triclinic Al2Fe3Si3 [No. 2] by Boltzmann equation in r2SCAN -> share of the lattice thermal conductivity that is tunnelling between modes at 300 K by the Boltzmann equation in r2SCAN 4.00 %, ratio of the best direction's lattice thermal conductivity to the worst's at 300 K by the Boltzmann equation in r2SCAN 1.24, lattice thermal conductivity in its worst direction at 300 K by the Boltzmann equation in r2SCAN 9.99 W/(m K), mean width of the phonons, as a share of their frequency, in r2SCAN at 300 K 0.8 %, mean lattice thermal conductivity in r2SCAN at 300 K 11.38 W/(m K)